## C diffusion along the coincidence interface of Rh(111) with O-terminated α-quartz SiO2(0001), 13:4 surface unit cells, twist angle 13.9°, in-plane strain in SiO₂ of -1.5% and -1.5%
RPBE results
remark: the same calculation in r2SCAN missed its lab check; an idealized interface
ΔE_sub of C relative to the most stable C state there: 0.55 eV
ΔE(C_i) relative to the most stable C state there: 0.00 eV

## bulk diffusion of C in fcc Ag
RPBE results
remark: the same calculation in r2SCAN missed its lab check
ΔE_sub of C relative to the most stable C state there: 0.65 eV
ΔE(C_i) relative to the most stable C state there: 0.00 eV